Calculated properties

According to vdW-DF3-opt2, Sn at the Ge position (10-fold site) in Ge5La [Immm] (sublattice concentration 1/20) (remark: doubtful: it includes the strain energy of another functional's geometry) has a substitution energy E_sub of -0.02 eV. At the HSE level, Hg at the Zn position (next to 3 S and 1 Te) in SSeTe2Zn4 [R3m] (sublattice concentration 1/16) (remark: doubtful: it includes the strain energy of another functional's geometry) shows a substitution energy E_sub of 0.89 eV. According to GGA-PBEsol, Lu at the Ru position in FeSi-type RuSi (sublattice concentration 1/16) has a substitution energy E_sub of 1.00 eV. According to PET-MAD-S 1.6 (machine-learned potential), Ge substituting for Ta in TaSi2 [P3112] (1 in 9) has a substitution energy E_sub of 4.65 eV. According to BEEF-vdW, Sc substituting for Mg in MgFeBi2O6 [R3] (1 in 4) (remark: doubtful: it includes the strain energy of another functional's geometry) has a substitution energy E_sub of -2.64 eV. At the rMS-RPBEl level, vanadium at the Al position in AlNbRu2 [Fm-3m] (sublattice concentration 1/8) (remark: doubtful: it includes the strain energy of another functional's geometry) shows a substitution energy E_sub of 1.74 eV. At the HSE level, Lu substituting for Sc (8-fold site) in Sc4PtZn2Ga [R-3m] (1 in 16) shows a substitution energy E_sub of 0.19 eV. According to r²SCAN, Fe at the Al position (site 3 of 8) in Al8MoTaTi2 [Pmm2] (sublattice concentration 1/16) (remark: doubtful: it includes the strain energy of another functional's geometry) has a substitution energy E_sub of 0.31 eV. At the GGA-PBEsol level, Ge at the Sb position in Ca2O7Sb2 [Fd-3m] (sublattice concentration 1/8) shows a substitution energy E_sub of 0.09 eV. At the MACE-MPA-0+D3(BJ) (machine-learned potential) level, Ge at the O position (2-fold site) in benitoite-type BaO9Si4 (sublattice concentration 1/18) (remark: doubtful) shows a substitution energy E_sub of 8.91 eV. According to GGA-PBEsol, N at the O position (4-fold site) in CrGdO3 [Pnma] (sublattice concentration 1/24) (remark: not the ground state) has a substitution energy E_sub of 3.35 eV. According to r²SCAN+rVV10, Ga at the Pt position (next to 4 Pd and 8 Pt) in MoPdPt6 [P4/mmm] (sublattice concentration 1/24) has a substitution energy E_sub of -1.23 eV.